First-principles data

Cu [Fm-3m, No. 225], pair of substitutional Ag and P atoms on the Cu sublattice, supercell of 108 sites, pair distance 3.61 Å, ideal sites 3.57 Å apart, 4 shared host neighbours; r2SCAN; change in the relaxation volume on pairing -0.2 Å³; largest displacement of a host atom 0.08 Å; Bader charge of Ag -0.17 e; shortest Ag-Cu distance 2.58 Å; displacement of Ag off the lattice site 0.03 Å; Bader charge of P -0.57 e
α-GaN, Al_Ga-Mn_Ga complex, charge 0, spin 2, about Cs symmetry, nucleus: Ga with 4 N at 1.94 to 1.97 Å, 3.15 Å from the atom with the most spin, mean of 2 alike; r²SCAN on HSE06 geometries; quadrupole coupling eQVzz/h of ⁶⁹Ga 5.20 MHz; net spin on the atom (in its Voronoi cell) 0.005 electrons
amorphous ternary oxide containing indium and zinc in a mole ratio of 2 to 1, O atom (neighbours Zn at 2.07 Å (which has 4 O), In at 2.10 Å (3 O), In at 2.13 Å (5 O), In at 2.27 Å (6 O); 4.04 Å from the defect) at an O vacancy holding one H (charge 0; as H on metal; the missing O was bonded to 3 In; nearest metals In at 2.1 Å, In at 2.2 Å, In at 2.8 Å, In at 2.9 Å and In at 3.5 Å); HSE06 on r²SCAN geometries (remark: not checked against measurements; a learned potential made the glass; the structure isn't a minimum in HSE06; this form is never the stable one in HSE06); isotropic ¹⁷O hyperfine coupling -65.0 MHz; principal ¹⁷O hyperfine value (smallest in size) -45.0 MHz; principal ¹⁷O hyperfine value (middle in size) -46.0 MHz; principal ¹⁷O hyperfine value (largest in size) -103 MHz
sinoite (Si2N2O), Cr_Si, charge 0, spin 1, about C1 symmetry, nucleus: N with 2 Si at 1.71 Å and 1 Cr at 1.83 Å, 1.83 Å from the atom with the most spin; DD-PBE0 on HSE06 geometries; isotropic ¹⁴N hyperfine coupling a -5.14 MHz; axial ¹⁴N hyperfine coupling b (A∥ = a + 2b) -0.98 MHz; quadrupole coupling eQVzz/h of ¹⁴N -1.59 MHz; net spin on the atom (in its Voronoi cell) 0.011 electrons
amorphous In-Ga oxide (In:Ga = 1:1), O atom (bonded to 1 In and 2 Ga; 3.46 Å from the defect) at an O vacancy holding two H (charge +2; as one H on metal and a hydroxyl; the missing O was bonded to 3 In and 1 Ga; nearest metals In at 2.0 Å, In at 2.2 Å, Ga at 2.4 Å, In at 2.8 Å and In at 3.8 Å); r2SCAN (remark: not checked against measurements; a learned potential made the glass; without the cell's charged background, about 0.2 eV higher per unit of positive charge; with the core hole its sign may differ); initial-state O 1s binding-energy shift (relative to its element's mean in the defect-free film) -0.34 eV; initial-state O 1s binding-energy shift (relative to the same atom without the defect) 0.12 eV
wurtzite CaO with 4 Zn for Ca in 16 formula units, one quasi-random cell, stress-free; r²SCAN+rVV10 (remark: not checked against measurements; the wurtzite cell's phonons weren't tested); energy relative to the rock-salt phase 150.0 meV per formula unit
splitting of surface-bound H2O2 into 2 surface-bound OH fragments on rhodium(111) with a pre-existing chlorine coverage of 6.0 atoms per nm², 1.01 nm² surface supercell; r²SCAN+rVV10//rev-vdW-DF2 (remark: not checked against measurements; an adsorbed state may be short-lived; the slab's lower magnetic state isn't used); reaction energy (each species adsorbed separately) -2.27 eV
amorphous mixed oxide of indium, gallium and zinc in the atomic proportions 3:2:1, In atom (bonded to 6 O; 3.80 Å from the defect) at an O vacancy holding one H (charge +1; as H on metal; the missing O was bonded to 1 In, 1 Ga and 1 Zn; nearest metals Ga at 1.7 Å, In at 2.0 Å, Zn at 3.2 Å, Ga at 3.2 Å and In at 3.7 Å); HSE06 on r²SCAN geometries (remark: such values missed their lab check, which had only other elements; a learned potential made the glass; includes a lasting rearrangement of the glass); quadrupole coupling C_Q of ¹¹⁵In 119 MHz
Ru-doped Σ3 (111)[1-10] symmetric tilt grain boundary in bcc W, W-site substitution at the loosest site, GB area per solute 0.70 nm²; r2SCAN (remark: this method missed its lab check); segregation energy from a substitutional site in bulk W (negative if bound) -1.00 eV
surface reaction Mo(C6H6)2_ads → Mo(C6H6)_ads + C6H6_ads on Mo(110) with an O precoverage of 11.4 × 10¹⁴ atoms/cm², 1.75 nm² surface supercell; optB88-vdW//rev-vdW-DF2 (remark: the same calculation in rev-vdW-DF2 missed its lab check on clean surfaces' barriers; the layer rearranges into a higher form than its reference, and a lower one may exist; the layer has a lower arrangement that the search missed; the path may rise further; only an estimate, as no saddle converged); reverse activation barrier from the separately adsorbed products 1.38 eV
pristine wurtzite ZnO(10-10), C atom (in C2H6N; bonded to 3 H and N; one of 2 alike) of the adsorbed product of the step Zr(NMe2)4 → Zr(NMe2)3* + NMe2*, adsorption density 0.75 nm⁻²; r²SCAN on r²SCAN+rVV10 geometries (remark: the product may have lower forms); Bader charge of C (ground state) 0.33 e; Bader charge of C (with the core hole, counting its charge) -0.75 e; adsorbate's gain of Bader electrons with the core hole (which overstates the charge transfer) 0.20; range of the initial-state C 1s shifts over the like atoms (highest less lowest) 0.14 eV
bare Ti(0001) surface, surface Ti atom (bonded to 12 Ti, and to Hf of the adsorbate; 0.6 Å below the adsorbate-free surface's top heavy atom) beside reacted HfCl4 (split into Cl2Hf (on Ti) and 2 × Cl (on Ti)), adsorption density 0.84 nm⁻²; RPBE ΔSCF on r²SCAN+rVV10 geometries (remark: its lab check passed, but had no case like this; other products may be lower); core-level Ti 2p3/2 binding energy (from the Fermi level, calibrated to one measured line) 453.02 eV; core-level Ti 2p3/2 binding-energy shift (relative to the substrate's own line) -0.72 eV
bare Co(0001) surface, O atom (in ClMoO2; bonded to Mo, and to Co of the surface) of the adsorbed product of the step MoO2Cl2 → MoO2Cl* + Cl*, adsorption density 1.19 nm⁻²; PBEsol ΔSCF on r²SCAN+rVV10 geometries (remark: its lab check passed, but had no case like this; the product may have lower forms); core-level O 1s binding energy (from the Fermi level, calibrated to one measured line) 530.23 eV
product complex of the gas-phase protolysis InCp + PH3 → In(PH2) + CpH, multiplicity = 1; PBE0-D3(BJ)//ωB97X-D3(BJ) (remark: not checked against measurements); enthalpy at 298 K relative to the separated reactants 59.2 kJ/mol
initially clean Ru(10-10) surface with O at a coverage of 6.5 × 10¹⁴ cm⁻², recoil ejection of O from the surface, outermost O atom with 3 O-Ru bonds to the surface, recoil along the outward surface normal, 0.92 nm² cell, 0 K; r²SCAN molecular dynamics (remark: this method missed its lab check on differences between elements' cohesive energies; from the kinematics of one elastic head-on hit from behind, so not a sputtering threshold); minimum He ion energy to give the threshold recoil 9.28 eV; minimum Ne ion energy to give the threshold recoil 6.02 eV; minimum Ar ion energy to give the threshold recoil 7.28 eV; minimum Kr ion energy to give the threshold recoil 11.0 eV; minimum Xe ion energy to give the threshold recoil 15.3 eV; minimum electron energy to give the threshold recoil 41.6 keV
SiOCN (amorphous, 11 at% H, model formula Si40O40N18C10H14), reaction Si-N + HBr → Si-Br + H-N of one molecule with one Si-N bond, at one 1.78 Å bond picked as typical, with the attacked Si bonded to 1 O, 2 N and 1 C, and the leaving N to 3 Si at angles of 109° and 126° to the bond, in the product; r²SCAN+rVV10 (remark: the glass is a bond-switching model; the attacked bond doesn't fully break); Bader charge of the attacked Si 2.94 e; Bader charge of the leaving N -2.02 e; Bader charge of the molecule's Br -0.67 e; Bader charge of the transferred H 0.46 e